r²SCAN gives monoclinic Gd2 Mo1 O5 (P2/m) (remark: the magnetic order is undecided) a magnetic moment per atom of 0.00 Bohr magnetons per atom.
r2SCAN+U gives orthorhombic Cu1 O8 Os3 (Cmmm) (remark: the magnetic order is undecided) a highest magnetic moment on any atom of 0.63 μ_B, a μ_0M of 0.10 T and a Fermi-level spin polarization magnitude of 65 %.
r2SCAN+rVV10 gives tetragonal Ga2 Mn1 P4 Zn2 (I-42m) a highest magnetic moment on any atom of 3.80 μ_B, a μ_0M of 0.00 T and a lowest energy among non-FM spin configurations, referenced to FM of -46 meV per magnetic atom.
r²SCAN gives hexagonal Co1 S6 Sc2 Sr1 (P63/mcm) (remark: the magnetic order is undecided) a magnetic moment per atom of 0.00 Bohr magnetons per atom.
r²SCAN predicts that rhombohedral Ag2 O4 Sc1 Y1 (R-3m) has a formation energy per atom of -2.31 eV per atom.
r²SCAN predicts that the (101) surface of AgCuAl2S4 (Pc) has a surface energy per unit area of 0.56 J/m^2.
r2SCAN+rVV10 predicts that trigonal As2 Hg2 Sr1 (P-3m1) has a V/N of 25.8 Å³/atom.
r2SCAN+U+rVV10 gives triclinic Cu1 F1 Fe1 H2 O3 (P1) a formation energy per atom of -1.40 eV per atom.
r²SCAN gives triclinic Rh1 S4 Sc1 Sr1 (P-1) a magnetic moment per atom of 0.00 Bohr magnetons per atom.
r²SCAN gives SrZnGa2S5 (P212121) a density of 3.59 g/cm3, an energy above the convex hull of competing phases of 98 meV/atom and a cohesive energy of the solid of 3.83 eV per atom.
r²SCAN predicts that orthorhombic Ba3 O5 Zn2 (Cmcm) has a V/N of 17.5 Å³/atom.
r²SCAN predicts that hexagonal Ga1 Si1 W1 (P6222) has a calculated VBM–CBM gap of 0.00 eV.
G₀W₀@HSE06 with spin-orbit coupling predicts that rhombohedral Hg1 O3 Pb1 (R-3c) (start: HSE06) has a class margin from G₀W₀ quasiparticle energies of 0.19 eV, a signed inversion gap at the G0W0 level (negative when bands are inverted) of 0.19 eV and a persistent inversion energy in the single-shot GW approximation of 0.19 eV.
r2SCAN+rVV10 predicts that triclinic N1 O5 Ta1 (P-1) has a magnetic moment per atom of 0.00 Bohr magnetons per atom.
r2SCAN+U+rVV10 predicts that monoclinic C1 O5 Sb1 Ti1 (C2/m) has a density of 4.18 g/cm3 and an energy above the convex hull of competing phases of 120 meV/atom.
r²SCAN predicts that hexagonal B8 C4 N2 Ta4 Ti3 W3 (P-6m2) has a V/N of 9.7 Å³/atom.
r²SCAN gives tetragonal Al1 La1 O3 (I4/mcm) a density of 6.52 g/cm3, an energy above the convex hull of competing phases of -69 meV/atom and a cohesive energy of the solid of 6.83 eV per atom. Experimentally, Al1 La1 O3 (pseudocubic perovskite, R-3c) has a density of 6.51 g/cm³ (single crystal, 298 K).
the RPA on the spins' coupling (on r2SCAN+U's orbitals) predicts that monoclinic Mg3 O20 Si5 V7 (C2/m) has an E_AFM − E_FM (RPA) of -284 meV per magnetic atom.
r²SCAN predicts that orthorhombic Ga1 Ir2 Mn4 Pt1 (Imm2) has a magnetic moment per atom of 0.00 Bohr magnetons per atom.
r²SCAN gives TiMo3Sn2 (P4/mbm) a highest magnetic moment on any atom of 1.16 μ_B, a μ_0M of 0.00 T, a Fermi-level spin polarization magnitude of 0.00 % and a lowest energy among non-FM spin configurations, referenced to FM of -60 meV per magnetic atom.
vdW-DF-cx gives monoclinic Ge1 Re1 S2 Te1 (P21/c) a V/N of 21.7 Å³/atom.
r2SCAN+rVV10 predicts that triclinic Mo1 O5 W1 (P-1) has a V/N of 11.6 Å³/atom.
r²SCAN predicts that Cu2Zn3O4 (Pmc21) has a V/N of 12.0 Å³/atom.
r²SCAN predicts that monoclinic As1 Ca1 Mn1 O5 (C2/c) has an energy gain of the most stable altermagnetic configuration over the lowest non-altermagnetic one of -4.2 meV per magnetic atom.